Simulation summary

* ordered Zr2Ge0.5Si0.5 (space group I422): DFT-r2SCAN density of states within about 0.4 eV of the Fermi level 0.521 states/eV per atom, highest zone-centre vibration of the computed cell 322.2 cm⁻¹